crystal & symmetry & case & theory & remark & γ$_{surf}$ [J m⁻²] & experimental value \\
\hline
(0 0 1)-oriented Hf$_2$NbN$_3$ surface & Immm & slab thickness = 4.7 Å & PET-OMat-S (machine-learned potential) & - & 2.36 & - \\
(0001)-oriented HfNi$_3$ surface & P6$_3$/mmc & slab thickness = 10.7 Å & SevenNet-0 (machine-learned potential) & - & 1.72 & - \\
V2NbTa2C5 & Immm & (001) surface, 23.0 Å film & r²SCAN & doubtful: it includes the strain energy of another functional's geometry & 3.57 & - \\
Cu3Sn & P63/mmc & (0001) surface, 8.5 Å film & PBEsol & - & 1.12 & - \\
tetragonal LaC2 & I4/mmm & (001) surface, 13.1 Å film & LDA & - & 1.04 & - \\
(1 0 0)-oriented ordered AlP$_{0.2}$As$_{0.8}$ surface & Imm2 & slab thickness = 6.0 Å & PBE & - & 0.79 & - \\
In6Al & C2/m & (100) surface, 17.5 Å film & PBE & - & 0.32 & - \\
(1 1 0)-oriented LiAgF$_2$ surface & I$\bar{4}$2d & slab thickness = 3.7 Å & PET-OMat-S (machine-learned potential) & - & 0.21 & - \\
(0 0 1)-oriented body-centered cubic Nb surface & - & slab thickness = 14.7 Å & PBE & doubtful: it includes the strain energy of another functional's geometry & 2.33 & Nb (Im-3m): mean surface energy = 2.1 J/m² (high temperature, near melting point) \\
(1 0 0)-oriented PdAu surface & P4/nmm & slab thickness = 7.2 Å & PBE & - & 1.25 & - \\
2H-GaCuO2 & P63/mmc & (10-10) surface, 7.9 Å film & SevenNet-0 (machine-learned potential) & - & 0.59 & - \\
(0 0 1)-oriented V$_3$Si$_4$As$_2$ surface & C222 & slab thickness = 12.9 Å & LDA & doubtful: it includes the strain energy of another functional's geometry & 2.16 & - \\
(11$\bar{2}$0)-oriented ZrC surface & R3m & slab thickness = 8.2 Å & PBE & - & 1.75 & ZrC (Fm-3m): mean surface energy = 0.9 J/m² \\
(11$\bar{2}$0)-oriented SiPb surface & P6$_3$mc & slab thickness = 4.4 Å & PBE & - & 0.48 & - \\
(1 0 0)-oriented CuCrF$_4$ surface & Cmmm & slab thickness = 10.1 Å & PBEsol & - & 1.04 & - \\
(1 1 0)-oriented ordered Sc$_{0.5}$In$_{0.5}$N surface & P4/mmm & slab thickness = 11.4 Å & PBEsol & - & 1.04 & - \\
(1 1 0)-oriented rock-salt LuS surface & Fm$\bar{3}$m & slab thickness = 7.5 Å & PBEsol & - & 1.21 & - \\
BaCaZr2O6 & Imm2 & (100) surface, 5.8 Å film & PBEsol & - & 0.99 & - \\
(0 1 0)-oriented Ni$_2$GaAs surface & Pmn2$_1$ & slab thickness = 10.9 Å & LDA & doubtful: it includes the strain energy of another functional's geometry & 2.12 & - \\
FeNiB2 & P21/m & (010) surface, 4.5 Å film & PBE & doubtful: it includes the strain energy of another functional's geometry & 3.09 & - \\
(1 0 0)-oriented D023-ZrGa$_3$ surface & - & slab thickness = 8.0 Å & PET-OMat-S (machine-learned potential) & - & 1.21 & - \\
(11$\bar{2}$0)-oriented Ti$_2$NO surface & R$\bar{3}$m & slab thickness = 9.0 Å & PBE & doubtful: it includes the strain energy of another functional's geometry & 2.30 & - \\
(1 0 0)-oriented ordered GaP$_{0.4}$As$_{0.6}$ surface & Imm2 & slab thickness = 5.9 Å & r²SCAN & - & 0.84 & - \\
(11$\bar{2}$0)-oriented Ga$_2$AsBi surface & P3m1 & slab thickness = 6.5 Å & PBE & - & 0.30 & - \\
(1 1 0)-oriented NaI surface & Fm$\bar{3}$m & slab thickness = 6.8 Å & PBE & doubtful: it includes the strain energy of another functional's geometry & 0.20 & - \\
Nb2WCN2 & P3m1 & (11-20) surface, 4.4 Å film & r²SCAN & doubtful: it includes the strain energy of another functional's geometry & 3.34 & - \\
(1 0 0)-oriented TlGaTe$_2$ surface & I4/mcm & slab thickness = 4.2 Å & LDA & doubtful: it includes the strain energy of another functional's geometry & 0.32 & - \\
(1 1 0)-oriented zinc-blende AlAs surface & - & slab thickness = 22.3 Å & PBE & - & 0.71 & - \\
(11$\bar{2}$0)-oriented w-BN surface & - & slab thickness = 7.6 Å & LDA & doubtful: it includes the strain energy of another functional's geometry & 2.79 & - \\
zinc-blende ZnS & F-43m & (110) surface, 9.5 Å film & rev-vdW-DF2 & doubtful: it includes the strain energy of another functional's geometry & 0.61 & - \\
(11$\bar{2}$0)-oriented hcp Ag surface & P6$_3$/mmc & slab thickness = 7.2 Å & EAM (force field) & - & 1.01 & Ag (phase not stated): mean surface energy = 1.12 J/m² (at melting point) \\
(0 1 0)-oriented TaNbAsP surface & Imm2 & slab thickness = 5.1 Å & PBE & - & 2.51 & - \\